1. Cu2MgSnTe4 [I-42m], interstitial Li: the study of a defect (r2SCAN+rVV10, against HSE06's band edges) defect's formation energy in mid-gap, under the growth that favours it 0.69 eV, interstitial's formation energy in mid-gap, from its element -0.97 eV
2. argutite (germania), substitutional Ga on the Ge site: the study of a defect (r2SCAN, against HSE06's band edges, with one trapped carrier's self-interaction removed) defect's formation energy in mid-gap, under the growth that favours it 0.69 eV
3. monoclinic ZnBa2O3 [C2/c, no. 15], P interstitial: the study of a defect (r2SCAN, against HSE06's band edges) defect's formation energy in mid-gap, under the growth that favours it 5.37 eV
4. La3YO6 [R-3], interstitial C: the study of a defect (r2SCAN, against HSE06's band edges) defect's formation energy in mid-gap, under the growth that favours it 3.75 eV, interstitial's formation energy in mid-gap, from its element 3.75 eV
5. trigonal ZnMgO2 [P3m1, no. 156], substitutional Cu on the Mg site: the study of a defect (r2SCAN, against HSE06's band edges) defect's formation energy in mid-gap, under the growth that favours it 0.72 eV
6. cotunnite hafnia [Pnma, no. 62], substitutional Co on the Hf site: the study of a defect (r2SCAN, against HSE06's band edges) defect's formation energy in mid-gap, under the growth that favours it 1.21 eV
7. GaAl3N4 [Pm], Ni on Ga's site: the study of a defect (r2SCAN, against HSE06's band edges) defect's formation energy in mid-gap, under the growth that favours it 3.36 eV
8. ε-bismuth(III) oxide [Pccn, no. 56], Mg interstitial: the study of a defect (r2SCAN, against HSE06's band edges) defect's formation energy in mid-gap, under the growth that favours it 1.41 eV, interstitial's formation energy in mid-gap, from its element -2.40 eV
9. Cs2Mg3SnP4 [Cm], interstitial H: the study of a defect (r2SCAN, against HSE06's band edges) defect's formation energy in mid-gap, under the growth that favours it 0.47 eV
10. cubic Mg2GeO4 (magnesium orthogermanate) [Fd-3m, no. 227], Al interstitial: the study of a defect (r2SCAN, against HSE06's band edges) defect's formation energy in mid-gap, under the growth that favours it 3.98 eV, interstitial's formation energy in mid-gap, from its element 0.12 eV
11. Sc2Ti2O7 [C2/m], Cr on Ti's site: the study of a defect (r2SCAN, against HSE06's band edges) defect's formation energy in mid-gap, under the growth that favours it 0.20 eV, defect's formation energy in mid-gap on its cheapest site, under the growth that favours it 0.20 eV
12. trigonal ZrSe2 (zirconium diselenide) [P-3m1, no. 164], Cd interstitial: the study of a defect (r2SCAN+rVV10, against HSE06's band edges) defect's formation energy in mid-gap, under the growth that favours it -0.61 eV, interstitial's formation energy in mid-gap, from its element -0.66 eV
13. tetragonal Ti8SrBa7O24 [I4mm, no. 107], interstitial O: the study of a defect (r2SCAN, against HSE06's band edges) defect's formation energy in mid-gap, under the growth that favours it 2.75 eV, interstitial's formation energy in mid-gap, from its element 1.65 eV
14. Ca4Ta6O19 [I23], interstitial Li: the study of a defect (r2SCAN, against HSE06's band edges) defect's formation energy in mid-gap, under the growth that favours it -1.48 eV, interstitial's formation energy in mid-gap, from its element -2.73 eV
15. tetragonal BeMgSe2 [I-42d, no. 122], substitutional Li on the Mg site: the study of a defect (r2SCAN, against HSE06's band edges, with one trapped carrier's self-interaction removed) defect's formation energy in mid-gap, under the growth that favours it -0.23 eV
16. MgHgSi2P4 [I-4], interstitial C: the study of a defect (r2SCAN, against HSE06's band edges) defect's formation energy in mid-gap, under the growth that favours it 3.99 eV, interstitial's formation energy in mid-gap, from its element 3.71 eV
17. tetragonal ZnMgSi2As4 [I-4, no. 82], substitutional Ag on the Zn site: the study of a defect (r2SCAN, against HSE06's band edges, with one trapped carrier's self-interaction removed) defect's formation energy in mid-gap, under the growth that favours it 0.32 eV, defect's formation energy in mid-gap on its cheapest site, under the growth that favours it 0.32 eV
18. monoclinic Ta3YN6 [P21/m, no. 11], interstitial N: the study of a defect (r2SCAN, against HSE06's band edges) defect's formation energy in mid-gap, under the growth that favours it 2.65 eV, interstitial's formation energy in mid-gap, from its element 2.65 eV
19. MgCd2ZnSe4 [I-4], Na on Zn's site: the study of a defect (r2SCAN+rVV10, against HSE06's band edges, with one trapped carrier's self-interaction removed) defect's formation energy in mid-gap, under the growth that favours it 0.79 eV, defect's formation energy in mid-gap on its cheapest site, under the growth that favours it 0.79 eV
20. orthorhombic Sr2RbAs5 [Cmc21, no. 36], H interstitial: the study of a defect (r2SCAN+rVV10, against HSE06's band edges) defect's formation energy in mid-gap, under the growth that favours it 1.24 eV
21. monoclinic copper germanium sulfide, H interstitial: the study of a defect (r2SCAN, against HSE06's band edges) defect's formation energy in mid-gap, under the growth that favours it 1.66 eV
22. cubic Cd3HgS4 [P-43m, no. 215], substitutional Ge on the S site: the study of a defect (r2SCAN+rVV10, against HSE06's band edges) defect's formation energy in mid-gap, under the growth that favours it 3.14 eV
23. tetragonal BeCd4Te5 [I-4, no. 82], substitutional Li on the Be site: the study of a defect (r2SCAN+rVV10, against HSE06's band edges) defect's formation energy in mid-gap, under the growth that favours it 0.10 eV, defect's formation energy in mid-gap on its cheapest site, under the growth that favours it 0.10 eV
24. baddeleyite (zirconium dioxide), substitutional Ti on the Zr site: the study of a defect (r2SCAN, against HSE06's band edges) defect's formation energy in mid-gap, under the growth that favours it 0.60 eV
25. cubic Ga4Sb3As [P-43m, no. 215], Co interstitial: the study of a defect (r2SCAN+rVV10, against HSE06's band edges) defect's formation energy in mid-gap, under the growth that favours it 1.76 eV, interstitial's formation energy in mid-gap, from its element 1.60 eV
26. trigonal Cu2Mg2Ca3P4 [P-3m1, no. 164], S interstitial: the study of a defect (r2SCAN, against HSE06's band edges) defect's formation energy in mid-gap, under the growth that favours it 2.83 eV, interstitial's formation energy in mid-gap, from its element 0.54 eV
27. monoclinic C6H4B2N2SeCl6 [C2/c, no. 15], substitutional Be on the B site: the study of a defect (r2SCAN+rVV10, against HSE06's band edges) defect's formation energy in mid-gap, under the growth that favours it 1.36 eV
28. wurtzite BeO [P63mc], interstitial H: the study of a defect (r2SCAN, against HSE06's band edges) defect's formation energy in mid-gap, under the growth that favours it 3.98 eV
29. monoclinic HgAg2GeTe2S2 [C2, no. 5], Mg interstitial: the study of a defect (r2SCAN+rVV10, against HSE06's band edges) defect's formation energy in mid-gap, under the growth that favours it 1.56 eV, interstitial's formation energy in mid-gap, from its element -1.37 eV
30. orthorhombic antiperovskite Ba3SiO, substitutional Na on the Ba site: the study of a defect (r2SCAN+rVV10, against HSE06's band edges) defect's formation energy in mid-gap, under the growth that favours it 0.69 eV, defect's formation energy in mid-gap on its cheapest site, under the growth that favours it 0.69 eV
31. cubic Ga5Bi3O12 [Ia-3d, no. 230], Al interstitial: the study of a defect (r2SCAN, against HSE06's band edges, with one trapped carrier's self-interaction removed) defect's formation energy in mid-gap, under the growth that favours it 4.23 eV, interstitial's formation energy in mid-gap, from its element -0.96 eV
32. delta′-strontium metasilicate, substitutional Fe on the Si site: the study of a defect (r2SCAN, against HSE06's band edges) defect's formation energy in mid-gap, under the growth that favours it 0.35 eV